First-principles data

[hybrid DFT (HSE06)] LaMnGe [P4/nmm]: theoretical energy gap = 0.00 eV
[PBEsol+DMFT] Ni₃Pt₄Cu [P4/mmm], +2% [001] uniaxial strain: theoretical energy gap = 0.00 eV
[hybrid DFT (HSE06)] ordered TiIn₀.₅Al₀.₅ [P4/mmm], (100) biaxial strain, ε = +0.8%: theoretical energy gap = 0.00 eV
[MGGAC] Ca₆SO₂Br₆ [P3̄1m]: theoretical energy gap = 4.30 eV
[hybrid DFT (HSE06)] Pb₆STe₅ [C2/m], (010) biaxial strain, ε = +1%: theoretical energy gap = 1.06 eV
[hybrid DFT (HSE06)] CdSe₂ [Fm3̄m]: theoretical energy gap = 0.00 eV
[HSE12] ScOI [Pmmn]: theoretical energy gap = 3.61 eV
[HSE06+D3(BJ)] Bi2S3 [P21/c]: theoretical energy gap = 1.17 eV [expt.: Bi2S3 (orthorhombic, Pnma): band gap = 1.3 eV]
[PBEsol+D3] AuS₂Cl [C222₁], -0.5% [100] uniaxial strain (remark: doubtful: the k-points may have missed a band edge, or a crossing of bands): theoretical energy gap = 1.19 eV
[DFT (r2SCAN)] Ru₄CoAu₄ [I4/mmm]: theoretical energy gap = 0.00 eV
[hybrid DFT (HSE06)] ordered Cd₀.₄Hg₀.₆Te [I4̄m2]: theoretical energy gap = 0.47 eV
[BEEF-vdW] Rb₂SnH₅F [I4mm]: theoretical energy gap = 2.12 eV
[PBE0] ε-FeSi: theoretical energy gap = 1.96 eV [expt.: band gap = 0.05 eV (B20 (ε))]
[HSE12s] La₃RuSn [Pm3̄m]: theoretical energy gap = 0.00 eV
[WC] VCr₄Mo₂ [R3̄m]: theoretical energy gap = 0.00 eV
[DFT (LDA)] C16H4Cl4N4 [P-1]: theoretical energy gap = 1.63 eV
[N12] PtTe2O6F2 [P-3]: theoretical energy gap = 0.00 eV
[hybrid DFT (HSE06)] Al₄BPAs₄ [Imm2], in the Ga₄BPAs₄ lattice: theoretical energy gap = 1.37 eV
[rMS-RPBEl] TaTiW₂Mo₂ [I4/mmm]: theoretical energy gap = 0.00 eV
[HSE06+D3] Si₂₀H₄₆N₂O₂Zn₂ [P1̄]: theoretical energy gap = 4.25 eV
[PBE0] PbGeAs2 [I-42d], at 1 GPa (remark: doubtful: the run may have ended in a false, metastable or unconverged electronic or spin state): theoretical energy gap = 0.27 eV
[rMS-RPBEl] Lu₂Pt₂In [P4/mbm]: theoretical energy gap = 0.00 eV
[DFT (LDA)] ordered Cd₀.₆Mg₀.₄Se [Imm2]: theoretical energy gap = 0.94 eV
[r2SCAN+D4] CO2-III [Cmce], +2.25% biaxial strain in the (010) plane: theoretical energy gap = 7.30 eV
[DFT (r2SCAN)] orthorhombic BeSiN₂ [Pna2₁], -1.6% [010] uniaxial strain: theoretical energy gap = 5.70 eV
[HSE06+D3] CH4N2S [P21/c]: theoretical energy gap = 5.57 eV
[DFT (r2SCAN)] Co₂Sn₃ [P6₃/mmc]: theoretical energy gap = 0.00 eV
[DFT-PBEsol] Sc₅RhAu₄ [P4/mmm], in the Sc₅RhPd₄ lattice: theoretical energy gap = 0.00 eV
[TASK] LaYO₃ [R3̄], (112̄0) biaxial strain, ε = +1.5%: theoretical energy gap = 5.72 eV
[WC] Au3Ga2 [P-3m1]: theoretical energy gap = 0.00 eV
[rev-vdW-DF2] Ti₃C₂As [P6₃/mmc], (101̄0) biaxial strain, ε = -3%: theoretical energy gap = 0.00 eV
[DFT-PBEsol] VNb₆Au [Amm2]: theoretical energy gap = 0.00 eV